Simulation summary

## rhombohedral SnSbAs2 [R3m, No. 160], bismuth substituting for tin, 1 in 7
r²SCAN+rVV10 results
cell length a: 3.944 Å
c-axis length: 23.50 Å
⟨d_NN⟩ (dopant site, 3-fold coordination): 2.744 Å
change in cell volume per atom: 2.610 %

## hexagonal W2Ru3Co3 [P-6m2, No. 187]
r²SCAN results
cell length a: 5.311 Å
c-axis length: 4.189 Å